{"compound": "Ti₆PtTe₂", "space_group": "P-62m, no. 189", "system": "neutral Pt_Te defect, 27-atom supercell, referenced to the pure elements", "method": "r²SCAN", "formation energy [eV]": -0.10}
{"compound": "dhcp aluminium", "space_group": "P6₃/mmc, no. 194", "system": "neutral V_Al defect (site 2 of 2), 36-atom supercell, referenced to the pure elements", "method": "PBEsol", "formation energy [eV]": 0.82}
{"compound": "Zr₂VTe₆", "system": "neutral Vac_Te defect (next to 3 Zr) in a sheet, 27-atom supercell, referenced to the pure elements", "method": "TM", "remark": "doubtful: it includes the strain energy of another functional's geometry", "formation energy [eV]": 2.22}
{"compound": "Ca₂Cu₄GaSi₃", "space_group": "P-4m2, no. 115", "system": "neutral V_Ca defect, 30-atom supercell, referenced to the pure elements", "method": "LDA", "remark": "doubtful: it includes the strain energy of another functional's geometry", "formation energy [eV]": 3.98}
{"compound": "Sr₂Ir₃AgGa₄", "space_group": "P-4m2, no. 115", "system": "neutral V_Ir defect (4-fold site), 30-atom supercell, referenced to the pure elements", "method": "PBEsol", "formation energy [eV]": 1.06}
{"compound": "Au₄Cu", "space_group": "C2/m, no. 12", "system": "neutral Hᵢ defect, Au-rich limit, 30-atom supercell", "method": "AM05", "remark": "doubtful: it includes the strain energy of another functional's geometry", "formation energy [eV]": 0.59}
{"compound": "VNi", "space_group": "P4/nmm", "system": "neutral Ni-on-V antisite, 32-atom cell, Ni-rich", "method": "r²SCAN", "formation energy [eV]": 0.48}
{"compound": "K₂AgVS₄", "space_group": "C2/c, no. 15", "system": "neutral K_Ag defect, 32-atom supercell, referenced to the pure elements", "method": "r²SCAN", "formation energy [eV]": -1.17}
{"compound": "Mo₆PtAl", "space_group": "P-4m2, no. 115", "system": "neutral Oᵢ defect, 32-atom supercell, referenced to the pure elements", "method": "PBEsol", "formation energy [eV]": 0.12}
{"compound": "SrYPt₂Ga₂", "space_group": "C2/m, no. 12", "system": "neutral V_Sr defect, 24-atom supercell, referenced to the pure elements", "method": "PET-OMat-S (machine-learned potential)", "formation energy [eV]": 3.04}
{"compound": "Mg₄La₂IrCu", "space_group": "Amm2, no. 38", "system": "neutral Oᵢ defect, 24-atom supercell, referenced to the pure elements", "method": "r2SCAN+D3(BJ)", "remark": "doubtful: it includes the strain energy of another functional's geometry", "formation energy [eV]": -5.11}
{"compound": "PbSn₂Te₃", "space_group": "Immm, no. 71", "system": "neutral V_Pb defect, 30-atom supercell, referenced to the pure elements", "method": "r²SCAN", "remark": "doubtful", "formation energy [eV]": 0.77}
{"compound": "cubic quadruple perovskite Mn₇CdO₁₂", "system": "neutral Cd_Mn defect (6-fold site), 40-atom supercell, referenced to the pure elements", "method": "r²SCAN", "formation energy [eV]": 2.94}
{"compound": "ordered Ge₀.₆Si₀.₄", "space_group": "I-4m2, no. 119", "system": "neutral V_Ge defect (site 3 of 4), Ge-rich limit, 30-atom supercell", "method": "PBEsol", "formation energy [eV]": 2.80}
{"compound": "rhombohedral Y₂Fe₁₇N₃", "space_group": "R-3m, no. 166", "system": "neutral V_Fe defect (site 2 of 4), 44-atom supercell, referenced to the pure elements", "method": "SevenNet-0 (machine-learned potential)", "formation energy [eV]": 1.13}
{"compound": "Ca₄LaSe₅", "space_group": "I4/mmm, no. 139", "system": "neutral V_Ca defect (site 2 of 2), 30-atom supercell, referenced to the pure elements", "method": "PBEsol", "formation energy [eV]": 2.80}
{"compound": "RbMg₄Sb₃", "space_group": "R-3m, no. 166", "system": "neutral V_Rb defect, 32-atom supercell, referenced to the pure elements", "method": "PET-OMat-S (machine-learned potential)", "formation energy [eV]": 1.97}
{"compound": "CsP₂H₃O₆", "space_group": "P-1, no. 2", "system": "neutral V_O defect (site 2 of 6), 24-atom supercell, referenced to the pure elements", "method": "r²SCAN", "formation energy [eV]": 3.60}
{"compound": "Li₃BaNb₄O₁₂", "space_group": "Im-3, no. 204", "system": "neutral V_Nb defect, 40-atom supercell, referenced to the pure elements", "method": "HSE06", "remark": "doubtful: it includes the strain energy of another functional's geometry", "formation energy [eV]": 13.81}
{"compound": "C15 ScAl2", "space_group": "Fd-3m", "system": "neutral Al vacancy, 24-atom cell, Sc-rich", "method": "MACE-MPA-0 (machine-learned potential)", "formation energy [eV]": 0.79}
{"compound": "Ga3NP2", "space_group": "Imm2", "system": "neutral Ga-on-P antisite, 30-atom cell, from the pure elements", "method": "r²SCAN", "formation energy [eV]": 2.62}
{"compound": "MgFeRh₄Al₂", "space_group": "P4/mmm, no. 123", "system": "neutral V_Fe defect, 32-atom supercell, referenced to the pure elements", "method": "optB88-vdW", "remark": "doubtful: it includes the strain energy of another functional's geometry", "formation energy [eV]": 1.46}
{"compound": "MgPd₂Au₅", "space_group": "Pbam, no. 55", "system": "neutral V_Pd defect, 32-atom supercell, referenced to the pure elements", "method": "PBEsol", "formation energy [eV]": 1.30}
{"compound": "Y₂VIr₃", "space_group": "R-3m, no. 166", "system": "neutral Y_V defect, 24-atom supercell, referenced to the pure elements", "method": "MACE-MPA-0 (machine-learned potential)", "formation energy [eV]": 1.18}